First-principles data

With DFT (PBE), we obtain for BaRu₂Rh₂B₄ (P4̄) a calculated band gap of 0.00 eV. Calculations on RbTiTe₂ (R3m) with r2SCAN meta-GGA (remark: the magnetic order is undecided) yield a net magnetic moment of 0.00 μB/atom. Calculations on TlAs₄O₆I (P6/mmm) with r2SCAN+rVV10 yield a density of 5.46 g/cm³, an energy above competing phases of -3 meV/atom and a cohesive energy of 3.97 eV/atom. Calculations on Sr₉FeO₁₀ (P2₁/m) with r2SCAN+U yield a formation energy of -2.86 eV/atom.